DFT results

beryllium [P6_3/mmc, hexagonal], shear plane (0001), shear direction [1-100], remaining stresses zero by DFT-r2SCAN -> shortest Be–Be bond length at peak stress among bonds present in the unstrained crystal 2.13 Å, largest separation of initially neighboring beryllium atoms at the highest stress reached 2.46 Å